{"formula": "kesterite Cu₂MgSnSe₄", "xc": "HSE06 hybrid DFT", "ΔH_f [eV per atom]": -0.65}
{"formula": "Na₄CdP₂ (10-11) surface", "sg": "R-3m", "xc": "r2SCAN meta-GGA", "surface energy per unit area [J/m2]": 0.29}
{"formula": "Ca₃Ta₂O₈", "sg": "I4₁/a", "xc": "HSE06 hybrid DFT", "calculated band gap [eV]": 5.89}
{"formula": "AlSiCN", "sg": "P3m1", "xc": "r2SCAN meta-GGA", "d_h [pC/N]": 0.48, "lowest eigenvalue of the piezoelectric strain tensor d_3jk (field along polar axis 3) [pC/N]": -1.1, "largest shear component of the piezoelectric tensor d_ij [pC/N]": 3.5, "maximum thickness-shear electromechanical coupling coefficient k² [%]": 2.4}
{"formula": "Tb₂V₂O₇", "sg": "Fd-3m", "xc": "r2SCAN meta-GGA", "remark": "4f moments left out", "largest site-resolved magnetic moment [μ_B]": 0.84, "magnetisation μ_0M [T]": 0.19, "lowest energy among non-FM spin configurations, referenced to FM [meV per magnetic atom]": 10}
{"formula": "Cu2TiTe3", "sg": "C2/m", "xc": "r2SCAN+rVV10", "spectral width of the hyperbolic region [eV]": 0.00, "CIELAB chroma": 0.0, "L* value": 71, "a* value": 0.00, "b* component in CIE L*a*b* color space": 0.0, "solar-weighted absorptance of a planar surface [%]": 58}
{"formula": "TaSb₂ (2 0 -1) surface", "sg": "C2/m", "xc": "r2SCAN meta-GGA", "work function [eV]": 4.83}
{"formula": "Ga₅GeAs₃Te (2 -1 0) surface", "sg": "P1", "xc": "r2SCAN+rVV10", "surface energy per unit area [J/m2]": 0.81}
{"formula": "Ba₃Ga₄O₉", "sg": "P-1", "xc": "r2SCAN meta-GGA", "phonon thermal conductivity κ_ph in the direction where it is highest, from the Boltzmann equation with r2SCAN at 600 K [W m-1 K-1]": 1.12}
{"formula": "GaGeO₃", "sg": "P-31m", "xc": "HSE06 hybrid DFT", "calculated minimum direct band gap [eV]": 3.86}
{"formula": "In₅Sn₂Bi₅", "sg": "C2/m", "xc": "r2SCAN+rVV10", "K_0 [GPa]": 46}
{"formula": "Mg4HgS5", "sg": "R3m", "xc": "r2SCAN+rVV10", "density [g/cm3]": 3.30, "E_hull (compound itself excluded from the hull) [meV/atom]": 60, "cohesive energy [eV per atom]": 3.68}